{"formula": "gas-phase dissociative ionization e⁻ + Rh(acac)(C4H6) → Rh(C4H6) + acac⁺ (rearranged) + 2 e⁻", "case": "acac: acetylacetonato, ligand: butadiene", "xc": "B2GP-PLYP-D3(BJ)//ωB97X-D3(BJ)", "remark": "not checked against measurements", "thermochemical threshold energy at 0 K [eV]": 13.00}
{"formula": "B at the Rh(111)/TiN(111) coincidence interface with Ti-terminated TiN", "case": "solute coverage 1 atom per 1.00 nm², 16:13 coincidence cell, 13.9° rotation, TiN strained -0.4% and -0.4%", "xc": "r2SCAN", "remark": "not checked against measurements; an idealized interface, with no sites tried inside the TiN; the conductor would break within itself first", "free-surface segregation energy from an interstitial site in bulk Rh (negative if bound) (solute on the TiN fracture surface) [eV]": 0.94}
{"formula": "gas-phase DEA reaction AsOCl + e⁻ → AsCl⁻ + O", "xc": "ωB97M-V//ωB97X-D3(BJ)", "remark": "not checked against measurements", "thermochemical threshold energy at 0 K [eV]": 3.81}
{"formula": "corundum (Al₂O₃)", "case": "selenium substitutional on oxygen, Δμ_i = 0 for all elements, relative to the elemental phases", "xc": "HSE06", "remark": "not checked against measurements", "formation energy with Fermi level in mid gap [eV]": 9.18, "most stable charge with Fermi level in mid gap [e]": 0.00, "formation energy with Fermi level at valence band top (charge 0) [eV]": 9.18}